GGA-PBEsol gives Al2FeVMn2Ti2 in P-4m2 (remark: doubtful) a cell volume per atom of 13 Å³/atom.

r²SCAN predicts that Pt3Fe in R-3m (constrained to the MoPt3 lattice) has a ⟨dNN⟩ of 2.685 Å and an average of the 12 shortest interatomic distances from the Fe site of 2.715 Å.

HSE gives Ge2TeS3 in C2 (+0.5% uniaxial strain along [010]) a cell volume per atom of 28 Å³/atom.

optPBE-vdW predicts that Ru4WV5 in P4/mmm has a density of states within about 0.2 eV of the Fermi energy of 1.332 states/eV per atom.

PET-OMat-S (machine-learned potential) gives TlAlAu2Ti2 in P-4m2 an elastic stiffness constant C44 of 55.01 GPa, a Voigt-Reuss-Hill Poisson ratio ν_VRH of 0.312, a polycrystalline longitudinal sound velocity of 4.062 km/s, a speed of sound (shear waves, polycrystal) of 2.122 km/s and a θD^el of 258.9 K.

r²SCAN predicts that ordered Ge1.5Si1.5N4 in R3 (uniaxial [0001] strain of -1.5%) has an electron band mass of 0.38 m0.

r²SCAN gives MnCoIn in I4mm a density of states within about 0.2 eV of the Fermi energy of 0.243 states/eV per atom, a mean Fermi velocity ⟨vF⟩ of 7.730 10⁵ m/s, a near-EF spin polarization of 36.02 %, a maximum spin magnetic moment on a single atom of 3.716 μ_B and a local orbital moment on the most magnetic species of 0.015 μ_B.

r²SCAN predicts that Cd4SnSiO8 in P2/m (at 6 GPa) has an electron band mass of 0.21 m0.